Computed values

compound  case  functional  remark  result
amorphous mixed oxide of indium, gallium and zinc in the atomic proportions 1:3:2  H on metal at an O vacancy holding two H (charge 0)  r2SCAN  such values missed their lab check, which had only other elements; a learned potential made the glass; some sites aren't minima in HSE06; some sites include a lasting rearrangement of the glass  magnitude of the ²H NQCC C_Q, 16-site average 0.072 MHz; magnitude of the ²H NQCC C_Q, lowest of 16 sites 0.038 MHz; maximum magnitude of the ²H quadrupolar coupling constant C_Q over 16 sites 0.098 MHz; standard deviation (1σ) of the magnitude of the ²H quadrupolar coupling constant C_Q over 16 sites 0.018 MHz
amorphous mixed oxide of indium, gallium and zinc in the atomic proportions 3:2:1  hydroxyl's H at an O vacancy holding two H (charge +2)  r2SCAN  such values missed their lab check, which had only other elements; a learned potential made the glass  magnitude of the ²H NQCC C_Q, 8-site average 0.225 MHz; magnitude of the ²H NQCC C_Q, lowest of 8 sites 0.098 MHz; maximum magnitude of the ²H quadrupolar coupling constant C_Q over 8 sites 0.300 MHz; standard deviation (1σ) of the magnitude of the ²H quadrupolar coupling constant C_Q over 8 sites 0.069 MHz; ²H quadrupole coupling e²qQ/h (C_Q), average magnitude over the 3 sites with the H-bearing O bonded to 2 In and 1 Ga 0.221 MHz; ²H quadrupole coupling e²qQ/h (C_Q), average magnitude over the 4 sites with the H-bearing O bonded to 1 In and 1 Ga 0.259 MHz
amorphous mixed oxide of indium, gallium and zinc in the atomic proportions 1:3:6  hydroxyl's H at interstitial H (charge -1; with two electrons trapped on metals)  HSE06 on r2SCAN geometries  such values missed their lab check, which had only other elements; a learned potential made the glass; some sites may ionize in a larger cell; some sites include a lasting rearrangement of the glass; most sites are probably less stable than at charge +1  magnitude of the ²H NQCC C_Q, 32-site average 0.246 MHz; magnitude of the ²H NQCC C_Q, lowest of 32 sites 0.185 MHz; maximum magnitude of the ²H quadrupolar coupling constant C_Q over 32 sites 0.304 MHz; standard deviation (1σ) of the magnitude of the ²H quadrupolar coupling constant C_Q over 32 sites 0.036 MHz; ²H quadrupole coupling e²qQ/h (C_Q), average magnitude over the 7 sites with the H-bearing O bonded to 1 Ga and 1 Zn 0.259 MHz; ²H quadrupole coupling e²qQ/h (C_Q), average magnitude over the 9 sites with the H-bearing O bonded to 1 Ga and 2 Zn 0.241 MHz
a-Ga-Zn-O (cation ratio Ga:Zn = 5:1)  H on metal at an O vacancy holding one H (charge -1; with two electrons trapped on metals)  LAK on r2SCAN geometries  such values missed their lab check, which had only other elements; a learned potential made the glass; some sites include a lasting rearrangement of the glass  magnitude of the ²H NQCC C_Q, 27-site average 0.079 MHz; magnitude of the ²H NQCC C_Q, lowest of 27 sites 0.039 MHz; maximum magnitude of the ²H quadrupolar coupling constant C_Q over 27 sites 0.113 MHz; standard deviation (1σ) of the magnitude of the ²H quadrupolar coupling constant C_Q over 27 sites 0.019 MHz; mean ²H abs(C_Q), 8 sites bonded to 1 Ga 0.077 MHz; mean ²H abs(C_Q), 10 sites bonded to 2 Ga 0.088 MHz
amorphous mixed oxide of indium, gallium and zinc in the atomic proportions 2:3:1  hydroxyl's H at an O vacancy holding two H (charge +2)  HSE06 on r2SCAN geometries  such values missed their lab check, which had only other elements; a learned potential made the glass; some sites include a lasting rearrangement of the glass  magnitude of the ²H NQCC C_Q, 8-site average 0.265 MHz; magnitude of the ²H NQCC C_Q, lowest of 8 sites 0.217 MHz; maximum magnitude of the ²H quadrupolar coupling constant C_Q over 8 sites 0.290 MHz; standard deviation (1σ) of the magnitude of the ²H quadrupolar coupling constant C_Q over 8 sites 0.026 MHz
amorphous Ga-Zn oxide (Ga:Zn = 1:5)  H on metal at an O vacancy holding one H (charge +1)  LAK on r2SCAN geometries  such values missed their lab check, which had only other elements; a learned potential made the glass; some sites include a lasting rearrangement of the glass  magnitude of the ²H NQCC C_Q, 22-site average 0.063 MHz; magnitude of the ²H NQCC C_Q, lowest of 22 sites 0.037 MHz; maximum magnitude of the ²H quadrupolar coupling constant C_Q over 22 sites 0.096 MHz; standard deviation (1σ) of the magnitude of the ²H quadrupolar coupling constant C_Q over 22 sites 0.016 MHz; mean absolute value of C_Q(H-2) over the 8 sites bonded to 1 Ga plus 1 Zn 0.076 MHz; mean ²H abs(C_Q), 8 sites bonded to 2 Zn 0.061 MHz
amorphous mixed oxide of indium, gallium and zinc in the atomic proportions 4:1:1  hydroxyl's H at interstitial H (charge -1; with two electrons trapped on metals)  r2SCAN  such values missed their lab check, which had only other elements; a learned potential made the glass; some sites may ionize in a larger cell; some sites aren't minima in HSE06; most sites include a lasting rearrangement of the glass; most sites are probably less stable than at charge +1  mean abs(C_Q) of ²H over 7 sites where the attached O is coordinated by 3 In 0.247 MHz